Calculated properties

α-cristobalite SiO2(101) with 4.9 single silanols per nm², reaction O-H* + Ti(OMe)4 → O-Ti(OMe)3* + MeOH (first ligand exchange), 1.63 nm² cell; rev-vdW-DF2//r²SCAN+rVV10 (remark: r2SCAN+rVV10 missed its lab check on barriers); forward barrier from the adsorbed state 0.01 eV; TS energy relative to isolated reactants -0.91 eV; E_a,rev (from adsorbed products) 0.48 eV; overall barrier height including desorption, max(E_j − E_i) over all states i and later states j 0.77 eV